Calculated properties

HSE06-D3(BJ)//r²SCAN+rVV10 gives the reaction O-H* + Hf(NO3)4 → O-Hf(NO3)3* + HNO3 at a full inhibitor layer of acetic acid (bound by AcOH + OH* → C2H3O2* + H2O; 3.4 per nm²) on amorphous SiO₂ with 4.1 OH/nm² (1.45 nm² supercell) (remark: not checked against measurements; one patch of a glass that a learned potential made; the slab has a lower form) a transition-state energy relative to the separated reactants of 0.49 eV, an energy barrier with respect to the adsorbed state of 1.81 eV, an E_TS(inhibited) − E_TS(uninhibited), each at its best site of 0.84 eV, a ΔE, separated reactants → adsorbed products of 0.47 eV and an E(separated products) − E(separated reactants) of 0.17 eV.